Formula & System & Theory & Remark & log10 k$_b$ (s⁻¹ per site, unit coverages) at 300 °C \\
\hline
reaction HCOOH* → HCO* + OH* on Rh(211) precovered with 1.7 (MeCp) per nm² & A = 1.78 nm² & harmonic transition-state theory on optB88-vdW//rev-vdW-DF2 & the same calculation in rev-vdW-DF2 missed its lab check on clean surfaces' barriers; the layer rearranges into a lower form than its reference; the layer has a lower arrangement that the search missed & 3.3 \\
SiH$_2$Cl$_2$* → SiHCl$_2$* + H* over Si-terminated NbSi$_2$(10$\bar{1}$2) in the presence of 7.8 CH$_3$O per nm² & A = 1.53 nm² & harmonic transition-state theory on optB88-vdW//rev-vdW-DF2 & the same calculation in rev-vdW-DF2 missed its lab check on clean surfaces' barriers; the surface itself rearranges; the saddle has no imaginary mode on a rigid slab; the layer rearranges into a higher form than its reference, and a lower one may exist & 5.8 \\